crystal  symmetry  system  theory  remark  result
BF$_2$(ads) → BF(ads) + F(ads) on the W(110) surface  -  -  RPBE//rev-vdW-DF2  -  activation energy from the adsorbed reactant 0.39 eV
gas-phase dissociative ionization e⁻ + TeCl(NEtMe) → TeCl + NEtMe⁺ (rearranged) + 2 e⁻  -  -  ωB97M-V//ωB97X-D3(BJ)  not checked against measurements  thermodynamic threshold (T = 0 K) 7.09 eV
hexagonal CdS  -  $\mathrm{Sn_{Cd}}$  DD-RSH-CAM  a further charge may be stable  q$_{max}$ (stable charge states) 2 e; minimum stable charge q$_{min}$ 0.00 e
Co(CO)$_2$(NO) + NH$_3$ → CoH(NH$_2$)(CO)$_2$(NO) (gas phase, oxidative addition)  -  -  ωB97X-D3(BJ)  spin-contaminated  S(TS) − S(separated reactants) at 298 K and 1 bar on the singlet spin surface -142.2 J/(mol K); ZPE(TS) − ΣZPE(isolated reactants) for the singlet path -4.8 kJ/mol
amorphous SiO2 with 4.1 Si-CH3 per nm²  -  O atom (in a molecule with no bond to the surface; bonded to H and C; donating an H bond to O) of intact adsorbed CF3COOH, coverage 0.69 per nm²  HSE06 ΔSCF on r²SCAN+rVV10 geometries  its lab check passed, but had no case like this; one small patch, and a learned potential made the glass  E$_B$(O 1s) (adsorbate-free surface E$_{vac}$ = 0, calibrated to one experimental line) 539.24 eV; oxygen 1s core-electron binding energy shift (ΔCEBE) from the same level in the substrate 1.96 eV
gaseous RuF2(CO)2  -  name: dicarbonyldifluororuthenium  ωB97M-V//ωB97X-D3(BJ)  not checked against measurements; a ground state's spin is unsure  VIE 10.08 eV; AIE 8.90 eV; vertical first electron affinity 1.75 eV; adiabatic electron affinity 3.24 eV
the reaction Ru(Me-amd)(CO)* → Ru(Me-amd)* + CO* on Ru(0001)  -  Me-amd: N,N'-dimethylacetamidinate  rev-vdW-DF2  this method missed its lab check; close to its periodic image, so may depend on the cell's size  activation energy from the adsorbed reactant 0.29 eV
Cu  Fm-3m  (311) surface, 16.2 Å slab, relaxed in the 1×1 cell, cut between atomic planes 1.08 Å apart, for the Cu atom 2.05 Å below the outermost atom  r2SCAN  -  out-of-plane displacement Δz from the bulk site (positive outward) -0.01 Å; lateral displacement relative to the bulk-terminated position 0.02 Å; q$_{Bader}$ 0.02 e; d$_{min}$(Cu-Cu) 2.441 Å
Ti$_5$Si$_3$(0001) slab with one F atom substituted at the Ti site 0.2 Å below its Si/Ti-terminated surface  -  F moves off-site on relaxation  rev-vdW-DF2  this method missed its lab check on pure metals  reaction energy for substituting F for Ti, consuming HF(g) and yielding ½ H$_2$(g) and Ti(s) -0.59 eV; E$_{seg}$ (vs. equivalent site 5.1 Å deep, negative when this site is preferred) -2.07 eV
BCl$_3$/Pd(111), clean surface  -  0.95 intact molecules per nm²  r²SCAN+rVV10  -  slab deformation energy 0.06 eV; deformation energy of the adsorbate 1.18 eV; adsorbate-slab interaction energy, excluding deformation energies -2.85 eV; nonlocal dispersion contribution to the adsorption energy -0.53 eV; ΔZPE_ads -0.01 eV; highest harmonic wavenumber of the adsorbate 649 cm^-1
Mo  -  $\mathrm{V_{Mo}}$-mediated $\mathrm{W_{Mo}}$ diffusion, path: the lowest for long-range travel  RPBE  -  activation energy for migration 1.49 eV
C  Fd$\bar{3}$m  $\mathrm{Cl_{C}}$  HSE06  -  q$_{max}$ (stable charge states) 2 e
gas-phase reaction Ni(CO)3(NMe3) → Ni(CO)3 + NMe3  -  -  ωB97M(2)//PBE0-D3(BJ)  this method missed its lab check  ΔH$_{diss}$(298 K) of the bond 120.4 kJ/mol
reaction star-C4* → CCC* + C* on Si-terminated C54-TiSi2(111)  -  star-C4: three bare carbon atoms around a fourth  harmonic transition-state theory on r²SCAN+rVV10//rev-vdW-DF2  the same calculation in rev-vdW-DF2 missed its lab check on barriers; the surface itself rearranges  log10 of the forward rate constant in s⁻¹ at 200 °C 1.5; log10 of the forward rate constant in s⁻¹ at 300 °C 3.6; log10 of the forward rate constant in s⁻¹ at 400 °C 5.1; log10 k$_b$ (s⁻¹ per site, unit coverages) at 300 °C 3.9
titanium gallium nitride (Ti$_2$GaN)  P6$_3$/mmc  after r2SCAN structural relaxation  r2SCAN  -  a-axis ρ₀λ figure of merit in the constant-mean-free-path approximation 16.0 ×10⁻¹⁶ Ω m²; c-axis ρ₀λ figure of merit in the constant-mean-free-path approximation 14.0 ×10⁻¹⁶ Ω m²; resistivity times electron mean free path (same λ for all states, from the directional mean of the conductivity) 15.3 ×10⁻¹⁶ Ω m²
wurtzite Al$_{0.67}$Sc$_{0.33}$N(0001) film sandwiched between two Pt(110) electrodes under short-circuit boundary conditions  -  sharp-interface monodomain model, 8 cation planes, ordered supercell with zigzag minority-cation chains, Pt (fcc, Fm-3m) strained to the film's in-plane cell  r²SCAN+rVV10  not checked against measurements  mean out-of-plane polar cation–anion displacement δ$_z$ in the bulk crystal 0.50 Å
loss of one Y atom from Y(NH$_2$) to give NH$_2$ in the gas phase  -  -  ωB97M-V//ωB97X-D3(BJ)  not checked against measurements; an atom's spin-orbit lowering may be too small  D_0 4.24 eV
the gas-phase ligand exchange ZrCl4 + SiH(CH3)3 → ZrHCl3 + SiCl(CH3)3  -  -  r²SCAN-D4//ωB97X-D3(BJ)  not checked against measurements  H(products) − H(reactants) at 298 K 90.6 kJ/mol
diamond cubic Si  Fd-3m  N on Si's site next to Pt on Si's site, charge 0, spin 1/2, about C1 symmetry, nucleus: Si with 1 Pt at 2.34 Å and 3 Si at 2.35 to 2.40 Å, 2.34 Å from the atom with the most spin  r²SCAN on HSE06 geometries  this charge is never the stable one; the isotropic part lacks core polarization  ²⁹Si Fermi contact term -38.5 MHz; ²⁹Si anisotropic hyperfine parameter b (with A∥ = a + 2b) -6.54 MHz
gas-phase reaction Al(acac)Cl2 → Al(CH3)Cl2 + CH3C(O)CHCO  -  acac: acetylacetonate  optB88-vdW//PBE0-D3(BJ)  the same calculation in ωB97M-V missed its lab check on main-group barriers; the saddle lies below the separated products; a bond opens before this saddle, over an unknown barrier  activation enthalpy of an individual reaction step at 298 K 258.5 kJ/mol
bare Cu2O(111)  -  ordered monolayer of the amine C10H6F17N (R-NH2 → RNH2*, R = 1H,1H,2H,2H-perfluorodecyl), 1.61 molecules per nm², 1 per cell  r²SCAN+rVV10 on rev-vdW-DF2 geometries  not checked against measurements; a non-stoichiometric surface may be more stable; includes a rearrangement of the surface; the reference surface relaxed to a lower form  average reaction energy per adsorbate (uncoated surface and gas as reference, negative = favourable) -2.73 eV
a free-standing (110) film of 6 cation layers cut from tetragonal (P42/nmc) ZrO2  -  indexed on a 3.6 × 3.6 × 5.2 Å cell, with 1 × (O added as a peroxide) on each face per 26 Å² cell  r²SCAN+rVV10  not checked against measurements; only metastable; rough  E(triplet) − E(singlet) 3.9 eV
P substituting for Co at the coincidence interface of Si-terminated CoSi2(111) with Ru(0001)  -  most stable site, 1 solute atom per 0.86 nm² of interface area, commensurate at 7:13 surface cells, rotation 5.2°, ε(Ru) = 2% and 2%  r2SCAN  an idealized interface, with no sites tried inside the Ru  nearest Ru neighbor distance of the P solute 2.54 Å; nearest Si neighbor distance of the P solute 2.64 Å; Bader charge of the P solute -0.59 e; P solute Voronoi volume 15.0 Å3
stack of α-In2Se3 (fourfold side down), α-In2Se3 (fourfold side up) and α-In2Se3 (fourfold side down) (bottom to top) in AbBcA CaBbC AbBcA stacking  -  stacking order: bottom → top, anions: uppercase  LDA  not checked against measurements; the LDA lacks long-range dispersion  areal binding energy per interlayer interface 10.55 meV/Å²
reaction of adsorbed NH$_3$ with adsorbed I to form adsorbed NH$_2$ and adsorbed HI on the Si-terminated (112) surface of MoSi$_2$ in the tetragonal structure  -  -  RPBE//rev-vdW-DF2  not checked against measurements  reaction energy relative to isolated adsorbed species, without coadsorbate interactions 1.24 eV
aqueous etch step in which HF plus H$_3$O⁺ breaks the Ge-O bond of GeH$_3$-OH  -  3 extra explicit H2O, [preassociated etchant] = 1 M, associative mechanism  ωB97M-V/C-PCM//B3LYP-D4  this method missed its lab check  reactant-complex free energy at 25 °C, referenced to the free reactants 20.0 kJ/mol; relative Gibbs energy of the intermediate adduct (25 °C, separated reactants taken as zero) 4.3 kJ/mol; free energy of the second transition state (Ge–O bond breaking) relative to the isolated reactants at 25 °C 10.9 kJ/mol; ΔG of the product complex vs. separated reactants (25 °C) 4.7 kJ/mol
Ti(NMe2)4 adsorbed on bare NiSi(010), in the setting Pnma, whose b is the shortest axis  -  0.44 intact molecules per nm²  vdW-DF2  not checked against measurements; the thin slab distorts; the surface is metastable, as it has a lower form  adsorption energy, defined as E(adsorbate/surface) − E(surface) − E(free adsorbate) -0.68 eV
orthorhombic Pca2_1 HfO$_2$:Y (6.25% of cation sites) with compensating vacancies on 1.56% and additional uncompensated vacancies on 3.12% of the O sites  -  σ = 0, Hf$_{30}$Y$_2$O$_{61}$ SQS (one configuration), lowest path found for P reversal of 32 f.u., no constraint on the path  r²SCAN+rVV10  an electronic state is unsure; the saddle is unconfirmed  transition-state cell volume normalised by the number of cation sites 32.99 Å3; calculated band gap (at the transition state) 1.1 eV
gas-phase reaction SiCl3(iPr-amd) → SiCl3 + iPr-amd  -  iPr-amd: N,N'-diisopropylacetamidinato  a collision-limit estimate on ωB97M(2)//PBE0-D3(BJ)  not checked against measurements  log10 k$_∞$ (s⁻¹), upper bound, 200 °C -25.8; log10 k$_∞$ (s⁻¹), upper bound, 300 °C -17.6; log10 k$_∞$ (s⁻¹), upper bound, 400 °C -11.9
amorphous InGaZnO_x (In/Ga/Zn molar ratio 1/3/6)  -  mean spectrum of 8 random O atoms, pristine, quenched model 1, 1 eV broadening, energies calibrated against the measured ZnO peak  r²SCAN with half a core hole  not checked against measurements; a learned potential made the glass  oxygen K-edge photoabsorption cross section at peak 1 of 2 0.92 Mb; O K-edge XAS peak cross-section (peak 2 of 2) 1.05 Mb
bare anatase TiO2(101)  -  ordered monolayer of the thiol C4H10S (R-SH → RS* + H*, R = butyl, H* on a surface anion), 2.58 molecules per nm², 1 per cell  r²SCAN+rVV10 on rev-vdW-DF2 geometries  not checked against measurements; protons moved, so the layer isn't quite the equation's product  average reaction energy per adsorbate (uncoated surface and gas as reference, negative = favourable) -1.19 eV
tetragonal (P42/nmc) HfO2 with La on 12.5% of the cation sites and compensating vacancies on 3.12% of the O sites  -  clamped to the polar phase's (111) plane at +2% biaxial strain, in its own lowest orientation, one quasi-random Hf28La4O62 cell  PBEsol  not checked against measurements; the tetragonal cell is distorted, and is tetragonal only on average  orientationally averaged ε$_∞$ 5.04